First-principles data

Formula & Symmetry & System & Method & Substitution energy [eV] \\
\hline
Al₆C₃N₂ & R3̄m, no. 166 & point defect Se_C (6-fold site), 1 out of 12 & DFT (PBEsol) & 2.1 \\